Calculated properties

Calculations on the reaction cyclo[CCHCHCHCH]* → CHCHCHCHC* on Si/Ti-terminated C54-TiSi2(131) (axes a < b < c) with r2SCAN+rVV10//rev-vdW-DF2 (remark: not checked against measurements) yield a reaction energy with each species adsorbed separately of 0.42 eV. With PBE0-D3(BJ) on r2SCAN+rVV10 geometries, we obtain for the reaction Si-O + H2 → Si-H + H-O of one molecule with one Si-O bond in MgSiO3 in non-crystalline form (at one 1.56 Å bond between the attacked Si (bonded to 4 O) and the leaving O (bonded to 1 Si and 1 Mg, bond angle 144°), selected for its low transition state) (remark: the same calculation in r2SCAN+rVV10 missed its lab check on reaction energies; a learned potential made the glass; the search is unsure in glasses with a metal; the attacked bond doesn't fully break) a reaction energy ΔE referenced to the isolated molecule and the bare glass, negative if favorable of 1.17 eV. Calculations on the elementary step N2H4* → NH2NH* + H* on Ru(10-15) precovered with 1.8 cyclopentadienyl groups per nm² (cell cross-section 1.69 nm^2) with rev-vdW-DF2 (remark: not checked against measurements) yield a reaction energy with each species adsorbed separately of -0.59 eV. With optB88-vdW//rev-vdW-DF2, we obtain for HI* → H* + I* on mixed Al/Ni-terminated NiAl(110), I-precovered at 7.5 per nm² (cell cross-section 0.94 nm^2) (remark: not checked against measurements; the layer rearranges into a higher form than its reference, and a lower one may exist) a reaction energy with each species adsorbed separately of -0.21 eV. Calculations on the reaction Ti-O + CH3OH → Ti-OCH3 + H-O of one molecule with one Ti-O bond in TiO2 in non-crystalline form (bond selected as typical, Ti–O distance 1.97 Å, first shell of 6 O for the attacked Ti and 3 Ti for the leaving O, Ti–O–Ti angles involving the bond 102°, 145°) with r2SCAN on r2SCAN+rVV10 geometries (remark: the same calculation in r2SCAN+rVV10 missed its lab check on reaction energies; a learned potential made the glass; other bonds change too; the search is unsure in glasses with a metal; the attacked bond doesn't fully break) yield a reaction energy ΔE referenced to the isolated molecule and the bare glass, negative if favorable of 3.23 eV. Calculations on HCHO* dissociation to HCO* + H* at the (100) surface of rhodium with r2SCAN+rVV10//rev-vdW-DF2 (remark: not checked against measurements) yield a reaction energy with each species adsorbed separately of -0.64 eV. With RPBE//rev-vdW-DF2, we obtain for the reaction SiHC(CH3)(NCH3)2* → Me-amd* + SiH* on Ni(111) (Me-amd: N,N'-dimethylacetamidinate) (remark: not checked against measurements) a reaction energy with each species adsorbed separately of -1.81 eV. With RPBE//r2SCAN+rVV10, we obtain for the reaction SiH3* → SiH2* + H* (decomposition of an adsorbed fragment; the group's H moves to a surface As atom that is three or more bonds from its site, and its Si atom bonds to a surface Ga atom that is two bonds from its site) at a threefold atom at the trench's edge and the dimer atom that it bears (Ga-SiH3 and As-H) on otherwise clean GaAs(001)-β2(2×4) (2.55 nm² cell) (remark: not checked against measurements) a ΔE_rxn of 1.00 eV. With r2SCAN on r2SCAN+rVV10 geometries, we obtain for the reaction Ge-S + HCl → Ge-Cl + H-S of one molecule with one Ge-S bond in amorphous GeS2 (at one 2.34 Å bond picked for a low transition state, with the attacked Ge bonded to 2 S, and the leaving S to 2 Ge at an angle of 83° to the bond) (remark: the same calculation in r2SCAN+rVV10 missed its lab check on reaction energies; a learned potential made the glass) a reaction energy ΔE referenced to the isolated molecule and the bare glass, negative if favorable of -0.42 eV. Calculations on the surface step MoO2Br2* + SiI3* → MoO2Br* + SiBrI3* at MoSi2(110) in its tetragonal phase with mixed Mo/Si termination with optB88-vdW//rev-vdW-DF2 (remark: this method puts whole depositions too far uphill) yield a reaction energy with each species adsorbed separately of 0.69 eV. With r2SCAN+rVV10//rev-vdW-DF2, we obtain for the reaction SiF2CH3* → SiFCH3* + F* on Si-terminated ZrSi2(021) (axes c < a < b) (remark: not checked against measurements) a reaction energy with each species adsorbed separately of 0.07 eV. With RPBE//r2SCAN+rVV10, we obtain for the etch step (*Ge)2(*GeH)GeF + F2(g) → (*Ge)(*GeH)GeF2 + *GeF (F2 breaking the Ge-Ge back bond) on Ge(100)-(2×1), with one H on each dimer atom (1.28 nm² cell) (remark: not checked against measurements) a ΔE_rxn from isolated reactants to product of -5.10 eV. Calculations on the etch step (*N)(*O)2Si(NH2) + HF(g) + HF(g) → (*N)(*O)2SiF + HF(g) + NH3(g) (HF replacing NH2, with a second HF as the proton's relay) on amorphous Si2N2O terminated with 1.7 NH2, 3.4 OH and 3.4 NH groups per nm² (cleavage of the 1.71 Å bond of the Si initially coordinated by O at 1.63 and 1.64 Å and N at 1.71 and 1.72 Å, cell area 1.18 nm²) with r2SCAN+rVV10 (remark: not checked against measurements; its edge-sharing tetrahedra may be unusually reactive; one patch of a glass that a learned potential made; one site of one small amorphous model; the surface is metastable, as it has a lower form) yield an E_rxn (non-interacting products minus non-interacting reactants) of -0.92 eV, a reaction energy before product desorption (relative to isolated reactants) of -2.08 eV and a total desorption energy of the two gaseous products of 1.15 eV. Calculations on the reaction Al(N(CH3)2)(acac)* → Al(N(CH3)2)* + acac* on Al/Cu-terminated η2-CuAl(001) (axes b < c < a) (acac: acetylacetonate) with optB88-vdW//rev-vdW-DF2 (remark: this method puts whole depositions too far uphill) yield a reaction energy with each species adsorbed separately of 0.79 eV. With r2SCAN+rVV10//rev-vdW-DF2, we obtain for the SiH2I2* → SiH2I* + I* step on Si-terminated CoSi2(111) at a PF3 precoverage of 1.8 nm⁻² (cell cross-section 1.12 nm^2) (remark: not checked against measurements) a reaction energy with each species adsorbed separately of -1.42 eV. Calculations on the ligand transfer F* + Ga(CH3)3 → CH3* + GaF(CH3)2, which hands CH3 to a top Sn atom (originally bonded to 6 F) on SnF4(001) (1.65 nm² cell) with r2SCAN+rVV10 (remark: not checked against measurements) yield an energy of the separated products relative to the separated reactants of -1.24 eV, a ΔE from separated reactants to adsorbed products, prior to desorption of -2.33 eV and an E_des of the gaseous product of 1.09 eV. With r2SCAN+rVV10, we obtain for the reaction I* + H* → HI(g) (recombinative desorption) at facing atoms of two dimer rows (Ge-I and Ge-H) on otherwise uncovered silicon (001) surface with 2×1 periodicity (periodic surface cell, 2.36 nm²) (remark: not checked against measurements; a state with two lone dangling bonds may have a lower, spin-polarized form) a reaction energy with products at infinite separation of 2.14 eV. With HSE06-D3(BJ)//r2SCAN+rVV10, we obtain for the etch step (*N)SiF3 + CH3F(g) → *N(CH3) + SiF4(g) (CH3F breaking the last Si-N back bond; once the site has reacted with 2 HF) on amorphous Si3N4 with 4.3 F and 4.3 NH per nm² (at the Si that starts bonded to F at 1.57, F at 1.58, F at 1.58 and N at 1.67 Å, whose 1.67 Å bond breaks, 1.16 nm² cell) (remark: not checked against measurements; its edge-sharing tetrahedra may be unusually reactive; one patch of a glass that a learned potential made; one site of one small amorphous model; the surface is metastable, as it has a lower form) an E_rxn (non-interacting products minus non-interacting reactants) of -0.56 eV, a reaction energy before product desorption (relative to isolated reactants) of -0.90 eV and a desorption energy of the gas-phase product of 0.34 eV. Calculations on the reaction La-O + HCl → La-Cl + H-O of one molecule with one La-O bond in LaAlO3 in non-crystalline form (average of 3 typical bonds) with PBE0-D3(BJ) on r2SCAN+rVV10 geometries (remark: the same calculation in r2SCAN+rVV10 missed its lab check on reaction energies; a learned potential made the glass; the search is unsure in glasses with a metal; at some sites the attacked bond doesn't fully break; at some sites it includes a lasting rearrangement of the glass) yield a reaction energy ΔE referenced to the isolated molecule and the bare glass, negative if favorable of -0.16 eV. Calculations on the reaction COOH* → CO2* + H* on Al-terminated D023-ZrAl3(110) with RPBE//rev-vdW-DF2 (remark: not checked against measurements) yield a reaction energy with each species adsorbed separately of 0.13 eV. With optB88-vdW//rev-vdW-DF2, we obtain for the surface reaction CH2N(a) → HCN(a) + H(a) on the Al termination of θ-CuAl2(001) in the presence of preadsorbed N (8.2 atoms per nm²) (cell cross-section 1.46 nm^2) (remark: not checked against measurements; the surface itself rearranges; the layer rearranges into a higher form than its reference, and a lower one may exist; the layer rearranges into a lower form than its reference; the layer has a lower arrangement that the search missed; the search may have missed a lower arrangement of the layer; may include a further rebuilding of the surface) a reaction energy with each species adsorbed separately of 0.60 eV. With r2SCAN+rVV10//rev-vdW-DF2, we obtain for the decomposition of chemisorbed or physisorbed HfF4 to surface-bound HfF3 and F on Hf/N-terminated HfN(100) (remark: this method puts whole depositions too far uphill) a reaction energy with each species adsorbed separately of 0.34 eV. With r2SCAN+rVV10, we obtain for the reaction O-H* + Zr(MeCp)2Me(OMe) → O-Zr(MeCp)2(OMe)* + CH4 (first ligand exchange) on hydroxylated monoclinic ZrO2(-111), with 4.5 bridging OH per nm² (slab area 1.33 nm² per cell) (remark: not checked against measurements) an E_rxn (non-interacting reactants to non-interacting products) of -2.80 eV, a ΔE from infinitely separated reactants to infinitely separated products for the best of the sites tested of -3.00 eV, a reaction energy ΔE_r before product desorption, referenced to the separated reactants of -3.10 eV and a gaseous product desorption energy of 0.30 eV. With rev-vdW-DF2, we obtain for the reaction Ni(Me-amd)* + H* → Ni* + HMe-amd* on Al-terminated Ni2Al3(10-11) (HMe-amd: N,N'-dimethylacetamidine, Me-amd: N,N'-dimethylacetamidinate) (remark: this method puts whole depositions too far uphill) a reaction energy with each species adsorbed separately of 0.29 eV. With r2SCAN+rVV10, we obtain for the reaction O-H* + Ga(acac)3 → O-Ga(acac)2* + Hacac (first ligand exchange) on hydroxylated β-Ga2O3(010), with 5.8 terminal OH and 5.8 bridging OH per nm² (1.37 nm² cell) (remark: not checked against measurements) a reaction energy with both reactants and products at infinite separation of -0.04 eV, an E_rxn at the most stable site found (separated products vs. separated reactants) of -0.94 eV, an energy of the adsorbed products relative to the separated reactants, before desorption of -1.12 eV and a product desorption energy of 1.08 eV. With RPBE//rev-vdW-DF2, we obtain for decomposition of adsorbed CH2C(O)CC(CH)O to adsorbed CH2C(O)CCO and adsorbed CH on Ir(211) with 3.7 preadsorbed O atoms per nm² (cell cross-section 1.09 nm^2) (remark: not checked against measurements) a reaction energy with each species adsorbed separately of -0.48 eV. With r2SCAN+rVV10, we obtain for the reaction Si-CH3 + CH3OH → Si-OCH3 + CH4 of one molecule with one Si-CH3 bond in Si22C22O33H66 model of organosilicate glass (SiCOH) with a methyl-to-silicon ratio of 1 (attack on Si bonded to 2 O and 2 C, cleaving one 1.85 Å bond to C that carries 3 H and 1 Si, at 111°, 111° and 112° to that bond, site chosen for low TS energy) (remark: this method missed its lab check on reaction energies; the glass is a bond-switching model) a reaction energy (relative to the gas-phase molecule and pristine glass, by-product in the gas phase, negative if exothermic) of -1.30 eV. Calculations on the dissociation of adsorbed H2 into 2 adsorbed H on Si-terminated tetragonal WSi2(112) precovered with Cl at 8.0 atoms/nm² (cell cross-section 1.24 nm^2) with rev-vdW-DF2 (remark: not checked against measurements; the surface itself rearranges; the layer rearranges into a lower form than its reference; the layer has a lower arrangement that the search missed; may include a further rebuilding of the surface; the products may have a lower form, or attract) yield a reaction energy with each species adsorbed separately of 0.29 eV. Calculations on the reaction Ta(Cp)* → Ta(cyclo[CCHCHCHCH])* + H* on Si-terminated TaSi2(10-12) precovered with 11.8 Si per nm² (cell cross-section 1.53 nm^2) with rev-vdW-DF2 (remark: this method puts whole depositions too far uphill) yield a reaction energy with each species adsorbed separately of 0.28 eV. Calculations on the decomposition of chemisorbed or physisorbed CH3C(CH)C(CH2)CH3 to surface-bound CH3C(CH)C(CH)CH3 and H on Al/Ru-terminated RuAl(110) with RPBE//rev-vdW-DF2 (remark: not checked against measurements) yield a reaction energy with each species adsorbed separately of -0.28 eV. Calculations on the reaction O-H* + O-Mg(EtCp)* → (O)2Mg* + EtCpH (later ligand exchange; following O-H* + Mg(EtCp)2 → O-Mg(EtCp)* + EtCpH; the grafted Mg is bonded to one O and one OH of the surface) on a-SiO2 (4.1 OH/nm²) (slab area 1.45 nm² per cell) with rev-vdW-DF2//r2SCAN+rVV10 (remark: not checked against measurements; one patch of a glass that a learned potential made) yield a reaction energy ΔE with the products at infinite separation of 1.96 eV, a reaction energy to the infinitely separated products, at the most favorable site found of 1.52 eV, a ΔE_rxn to the adsorbed products, prior to product desorption of 0.06 eV and a gaseous product desorption energy of 1.91 eV. Calculations on the reaction Ir(C2H4)2(Cp)* → Ir(C2H4)2* + (Cp)* on Si-terminated IrSi(011) (axes b < a < c) with r2SCAN+rVV10//rev-vdW-DF2 (remark: this method puts whole depositions too far uphill) yield a reaction energy with each species adsorbed separately of -1.41 eV.